Calculated properties

[ωB97X-D3(BJ)] exit-channel complex of the gas-phase protolysis Nb(N(CH₃)₂)5 + H₂O₂ ⟶ Nb(N(CH₃)₂)4(OOH) + HN(CH₃)₂, spin multiplicity 1: Nb-N distance (bond that the reaction breaks) = 3.92 Å, Nb-N Mayer bond order (bond that the reaction breaks) = 0.02, H-O distance (bond that the reaction breaks) = 2.93 Å, H-O Mayer bond order (bond that the reaction breaks) = 0.00, Nb-O distance (bond that the reaction forms) = 1.97 Å, Nb-O Mayer bond order (bond that the reaction forms) = 1.21